DD-PBE0 run on a-InGaZnO (In:Ga:Zn = 3:2:1) with one O atom replaced by N, oxygen position formerly bound to one gallium (1.84 Å) and two indium atoms (2.08, 2.11 Å) (remark: a learned potential made the glass; not checked against measurements, and a related check on crystals missed; one site in one model) finished: reaction energy for filling the oxygen vacancy with ½N₂ (charge state 0 → -1, Fermi level at the CBM, negative if favorable) = 0.56 eV, reaction energy for filling the oxygen vacancy with ½N₂ (charge state +2 → -1, Fermi level at the CBM, negative if favorable) = 0.48 eV
HSE run on a-InGaZnO (In:Ga:Zn = 2:1:2) with one O atom replaced by N, oxygen position formerly bound to one zinc (1.97 Å) and two indium atoms (2.04, 2.09 Å) (remark: a learned potential made the glass; not checked against measurements, and a related check on crystals missed; one site in one model) finished: reaction energy for filling the oxygen vacancy with ½N₂ (charge state 0 → -1, Fermi level at the CBM, negative if favorable) = 1.21 eV, reaction energy for filling the oxygen vacancy with ½N₂ (charge state +2 → -1, Fermi level at the CBM, negative if favorable) = 0.89 eV
DD-PBE0 run on a-InGaZnO (In:Ga:Zn = 2:1:1) with one O atom replaced by F, in place of an O atom that had three In nearest neighbors at 2.02, 2.06 and 2.12 Å (remark: a learned potential made the glass; not checked against measurements; one site in one model) finished: reaction energy for filling the oxygen vacancy with ½F₂ (charge state 0 → +1, Fermi level at the CBM, negative if favorable) = -3.67 eV, reaction energy for filling the oxygen vacancy with ½F₂ (charge state +2 → +1, Fermi level at the CBM, negative if favorable) = -4.89 eV
HSE run on F on O's site in amorphous In-Ga-Zn oxide (In:Ga:Zn = 1:1:4), at an O site originally bonded to Ga at 1.82 Å, Zn at 1.89 Å, Zn at 1.92 Å (remark: a learned potential made the glass; not checked against measurements; one site in one model) finished: reaction energy for filling the oxygen vacancy with ½F₂ (charge state 0 → +1, Fermi level at the CBM, negative if favorable) = -4.34 eV, reaction energy for filling the oxygen vacancy with ½F₂ (charge state +2 → +1, Fermi level at the CBM, negative if favorable) = -5.00 eV